DFT results

TASK run on O vacancy with one extra N atom near the interface between (001)-oriented bixbyite In2O3 and an amorphous Al2O3 overlayer, 0.0 Å into the bixbyite In2O3 from interface 1 (remark: one site in one model; a metastable level in HSE06; includes a wider rearrangement of the stack; the same calculation in HSE06 missed its lab check) finished: +2/+1 transition level above the VBM of bixbyite In2O3 = 1.14 eV, +1/0 transition level above the VBM of bixbyite In2O3 = 0.13 eV